Calculated properties

DFT (PBEsol) gives CoAgSn2 (space group P-3m1, no. 164) an electronic density of states near the Fermi level (within about 0.2 eV) of 0.646 states/eV per atom and a ⟨vF⟩ of 5.490 10⁵ m/s. DFT (r2SCAN) gives Rb2AgRuF6 (space group Fm-3m, no. 225) an electronic density of states near the Fermi level (within about 0.2 eV) of 0.833 states/eV per atom, a spin polarization ratio near the Fermi energy of -100 % and a maximum spin magnetic moment on a single atom of 0.833 Bohr magnetons.